First-principles data

formula, symmetry, system, method, remark, result
NaCu₂, Fd3̄m, "neutral vacancy on the sodium sublattice (VNa), in the copper-rich limit, using a cell of 48 atoms", LDA, doubtful: it includes the strain energy of another functional's geometry, formation energy E_f 2.2 eV
TiNbO₄, I4̄m2, "(100) facet, thickness t = 7.9 Å", WC, doubtful: it includes the strain energy of another functional's geometry, surface energy γ 0.7 J/m2
WMoSTe₃, P3m1, "chlorine on the sulfur site (ClS), 1 of 4 replaced", optB88-vdW, -, theoretical width of the largest electronic gap close to EF 0.444 eV; theoretical HOMO-LUMO gap 0.000 eV
SiGe₂N₄, P2₁/m, "(010) facet, thickness t = 4.5 Å", WC, -, E_vac − E_CBM 5.5 eV
FeRu, P4/mmm, -, revPBE, doubtful: it includes the strain energy of another functional's geometry, "mixing enthalpy (reference states: Ru and Fe, both in space group Fm3̄m) 32.73 meV/atom"
TlSe-type thallium indium sulfide, I4/mcm, "(100) facet, thickness t = 3.9 Å", HSE06@PBE, -, VBM depth below vacuum 6.2 eV
Ni₃Cd₂Sn₂, C2/m, "(001) facet, thickness t = 9.8 Å", optB88-vdW, doubtful: it includes the strain energy of another functional's geometry, surface energy γ 1.1 J/m2
silver bismuth sulphide, R3̄m, "(112̄0) facet, thickness t = 4.0 Å", PBE, -, E_vac − E_CBM 3.3 eV